Computed values

monoclinic RbK2TlBr4 in P2/m, monoclinic was studied in r2SCAN+rVV10, where its calculated lowest direct energy gap with spin–orbit effects equals 3.90 eV. In experiments on ZnIn2Te4 (phase not stated), the smallest direct gap is 1.87 eV (300 K, unpolarized reflection). Within r2SCAN+rVV10, ZnIn2Te4 in I-42m is found to have a calculated lowest direct energy gap with spin–orbit effects of 0.84 eV. Within r2SCAN+rVV10, C<sub>7</sub>H<sub>9</sub>CuIN in C2/c is found to have a calculated lowest direct energy gap with spin–orbit effects of 1.51 eV. Sr2PdHfO6 in Fm-3m was studied in DFT-r2SCAN, where its calculated lowest direct energy gap with spin–orbit effects equals 1.77 eV. Within DFT-r2SCAN, Cs<sub>4</sub>H<sub>4</sub>Te<sub>2</sub>O<sub>10</sub>·10H<sub>2</sub>O in P-1 is found to have a calculated lowest direct energy gap with spin–orbit effects of 4.01 eV. Br<sub>2</sub>HTl in I4/mcm was studied in r2SCAN+rVV10, where its calculated lowest direct energy gap with spin–orbit effects equals 2.15 eV. RbTaI<sub>6</sub> (rubidium tantalum iodide) in F-43m was studied in r2SCAN+rVV10, where its calculated lowest direct energy gap with spin–orbit effects equals 0.84 eV. Within r2SCAN+rVV10, RaSr5Se6 in C2/m is found to have a calculated lowest direct energy gap with spin–orbit effects of 2.79 eV.